{"formula": "tetragonal SrTaNO2", "sg": "P4mm", "case": "phosphorus substituting for nitrogen, on 1 of 6 sublattice sites", "xc": "DFT-HSE06", "calculated widest gap near the Fermi level [eV]": 2.455, "calculated gap between filled and empty levels [eV]": 2.455, "observed": "undoped SrTaNO2 (I4/mcm): optical gap 2.1 eV (powder, diffuse reflectance onset)"}
{"formula": "hexagonal V4C2PS", "sg": "P-6m2", "xc": "DFT-r2SCAN", "remark": "without LO-TO splitting", "top optical phonon [cm-1]": 642}